DFT results

When an oxygen vacancy near the a-Al2O3/β-Ga2O3(-201) interface (layer: amorphous Al2O3, distance from interface 1: 3.4 Å, bonded atoms: 3 Al) is calculated with DFT-HSE06 (remark: one site in one model; a metastable level; this method missed its lab check), the (+1/0) defect level above E_V of β-Ga2O3 is 3.63 eV, the transition level below conduction band of β-Ga2O3 (+1/0) is 0.57 eV, the E(+1/0) − E_V, with E_V of amorphous Al2O3 is 2.95 eV and the E_C − E_t (+1/0, a-Al2O3) is 2.49 eV. We ran TASK on a V_O–NH complex near the a-SiO2/β-Ga2O3(-201) interface (depth 1.0 Å in β-Ga2O3 (from interface 1)) (remark: one site in one model; a metastable level in HSE06; the passivant doesn't stay bonded at the defect; includes a wider rearrangement of the stack; an unsure charge correction; the same calculation in HSE06 missed its lab check) and found that its (+6/+5) defect level above E_V of β-Ga2O3 is 1.23 eV and its (+5/+4) defect level above E_V of β-Ga2O3 is 2.34 eV.